gas-phase dissociative ionization e⁻ + GaH3(py) → GaH2(py) + H⁺ + 2 e⁻, py: pyridine by CCSD(T)//ωB97X-D3(BJ) (remark: not checked against measurements) => thermodynamic threshold (T = 0 K) 17.06 eV
ZrF<sub>4</sub> (β polymorph), (100) surface, reaction Zr* + 4 F* + 3 Hhfac(g) → Zr vacancy + ZrF(hfac)3(g) + 3 HF(g) at a top Zr atom (originally bonded to 6 F), 1.54 nm² surface cell by r2SCAN+rVV10 (remark: this method missed its lab check on which materials etch) => ΔE<sub>rxn</sub> per atom removed (overall reaction) 2.94 eV
1,3-dimethylimidazol-2-ylidene adsorbed on TiN(111), with a full layer of O in the places of the next N, and H on one O in three, coverage 1.08 per nm², intact by vdW-DF2 (remark: not checked against measurements; the search probably missed a loosely bound state; an idealized termination; at best metastable, as a reacted form is lower in r2SCAN+rVV10; a bond of the surface opens) => ΔE<sub>ads</sub> (negative means binding) 1.40 eV
H3PO4-facilitated splitting of the Si–N linkage of Si(OH)3-NHSi(OH)3 (a molecular model of silicon nitride) by water in aqueous media, 3 added explicit waters, c(etchant) = 1 mol/L, along the associative path by r2SCAN-D4/SMD//B3LYP-D4 (remark: this method missed its lab check; ωB97M-V's Si-N barriers are far below those from measured etch rates) => Gibbs free energy barrier at 25 °C (largest rise from the reactants or any preceding minimum) 35.9 kJ/mol, log10(k<sub>Eyring</sub>/s⁻¹) per bond at 25 °C with 1 mol/L etchant 6.5
gas-phase reaction Ru(C2H5)Cp(CO) + Si(OH)3(Si(OH)3) → Ru(Si(OH)3)2(C2H5)Cp(CO), second reactant: a molecular model of an oxygen vacancy, which is an Si-Si bond; surface modeled: silica by transition-state theory with Eckart tunneling on r2SCAN-D4//ωB97X-D3(BJ) (remark: not checked against measurements) => log10 of the bimolecular rate constant in cm³/(molecule·s) at 100 °C (high-pressure limit) -25.2, log10 of the bimolecular rate constant in cm³/(molecule·s) at 200 °C (high-pressure limit) -23.5, log10 of the bimolecular rate constant in cm³/(molecule·s) at 300 °C (high-pressure limit) -22.5, log10 of the bimolecular rate constant in cm³/(molecule·s) at 400 °C (high-pressure limit) -21.7
one Pt atom on free-standing graphene with a divacancy by rev-vdW-DF2 on r2SCAN+rVV10 geometries (remark: the same calculation in r2SCAN+rVV10 missed its lab check) => maximum binding energy over all sites, relative to the free atom (positive = bound) 7.09 eV, saddle-point energy for permeation relative to the free atom -6.91 eV, energy of the most strongly bound site measured from the adatom state on the pristine sheet -5.24 eV, energy at the through-sheet saddle point with respect to an adatom on the defect-free sheet -5.06 eV
gaseous Sc(vinyl)Cl2, name: dichloro(vinyl)scandium by binary-encounter-Bethe (BEB) theory on Hartree-Fock orbitals with an ωB97M-V threshold (remark: not checked against measurements; Hartree-Fock's electronic state may differ from DFT's) => electron-impact ionisation rate coefficient for Maxwellian electrons at kT = 2 eV 2.9e-16 m³/s, electron-impact ionisation rate coefficient for Maxwellian electrons at kT = 3 eV 2.7e-15 m³/s, electron-impact ionisation rate coefficient for Maxwellian electrons at kT = 5 eV 1.9e-14 m³/s, electron-impact ionisation rate coefficient for Maxwellian electrons at kT = 10 eV 1e-13 m³/s
monoclinic ZrO<sub>2</sub>, Ru<sub>Zr</sub>, overall spin moment 2 μB when the defect charge is +2, 3 μB when it is +1 by DD-r2SCAN (remark: the spin is unsure; the host itself traps this carrier about as well) => ε(+1/+2) − E<sub>v</sub> 0.68 eV, E<sub>c</sub> − ε(+1/+2) 5.33 eV